DFT results

Compound  Space group  System  Method  Result
ordered Sn0.375Ge0.25Si0.375  Cm  -  GGA-PBEsol  formation energy 0.11 eV per atom
K4PtP2S8  P-1  -  r2SCAN+rVV10  formation energy -1.05 eV per atom
ordered Mg0.4Cd0.6O  Imm2  -  MS-PBEl  formation energy -1.56 eV per atom
ordered In0.4Ga0.2Al0.4N  R3m  +2% strain along [1-100], no Poisson relaxation  r²SCAN  mean distance to the nearest neighbour 1.956 Å; shortest distance from Ga to its first shell of neighbours 1.958 Å; longest distance from Ga to its first shell of neighbours 2.023 Å